formula	method	remark	result
V3Si in contact with Si(110), with segregated Al	DFT (r2SCAN)	-	interfacial energy per unit area (γ_int) 0.76 J m-2
P4_2/mnm TiO2(101) grown on Fm-3m Pd(111)	r²SCAN+rVV10	it rests on a soft mode; an idealized interface; this method failed its lab check	inverse interfacial capacitance density in the static limit 0.4 m²/F; relaxed-ion interfacial contribution to the equivalent oxide thickness 0.1 Å